{"formula": "Be2GeSiN4", "sg": "Pmn21", "xc": "derived from a search for surface states (r2SCAN)", "surface-to-bulk band gap ratio (semilocal DFT) [%]": 97}
{"formula": "Cd2ZnS3", "sg": "Cc", "xc": "derived from a search for surface states (r2SCAN+rVV10)", "remark": "may differ on a face or cut of like energy", "surface-to-bulk band gap ratio (semilocal DFT) [%]": 100}
{"formula": "HgZn2S3", "sg": "Cc, #9", "xc": "derived from a search for surface states (r2SCAN+rVV10)", "remark": "may differ on a face or cut of like energy", "surface-to-bulk band gap ratio (semilocal DFT) [%]": 97}
{"formula": "BaGe2P2", "sg": "P42mc, #105", "xc": "derived from a search for surface states (r2SCAN+rVV10)", "remark": "may differ on a face or cut of like energy", "surface-to-bulk band gap ratio (semilocal DFT) [%]": 69}
{"formula": "wolframite indium niobate", "xc": "derived from a search for surface states (r2SCAN)", "surface-to-bulk band gap ratio (semilocal DFT) [%]": 98}
{"formula": "Si2ON2", "sg": "Cmc21", "xc": "derived from a search for surface states (r2SCAN)", "surface-to-bulk band gap ratio (semilocal DFT) [%]": 78}
{"formula": "ZnAlAsS", "sg": "R3m, #160", "xc": "derived from a search for surface states (r2SCAN)", "surface-to-bulk band gap ratio (semilocal DFT) [%]": 100}
{"formula": "AgZn2AlS4", "sg": "I-42m, #121", "xc": "derived from a search for surface states (r2SCAN)", "remark": "may differ on a face or cut of like energy", "surface-to-bulk band gap ratio (semilocal DFT) [%]": 90}
{"formula": "Bi3TaO7", "sg": "C2221, #20", "xc": "derived from a search for surface states (r2SCAN)", "remark": "may differ on a face or cut of like energy; the crystal distorts in a learned potential", "surface-to-bulk band gap ratio (semilocal DFT) [%]": 78}
{"formula": "AgGaTeSe", "sg": "I212121", "xc": "derived from a search for surface states (r2SCAN+rVV10)", "remark": "may differ on a face or cut of like energy", "surface-to-bulk band gap ratio (semilocal DFT) [%]": 100}
{"formula": "CuMg2AlSe4", "sg": "I-42m", "xc": "derived from a search for surface states (r2SCAN)", "remark": "may differ on a face or cut of like energy", "surface-to-bulk band gap ratio (semilocal DFT) [%]": 99}
{"formula": "bismuth platinate pyrochlore", "xc": "derived from a search for surface states (r2SCAN)", "remark": "may differ on a face or cut of like energy", "surface-to-bulk band gap ratio (semilocal DFT) [%]": 0.00}
{"formula": "Cu2InBS4", "sg": "I-4, #82", "xc": "derived from a search for surface states (r2SCAN)", "surface-to-bulk band gap ratio (semilocal DFT) [%]": 99}
{"formula": "Ba2MgUO6", "sg": "Fm-3m, #225", "xc": "derived from a search for surface states (r2SCAN)", "remark": "may differ on a face or cut of like energy", "surface-to-bulk band gap ratio (semilocal DFT) [%]": 65}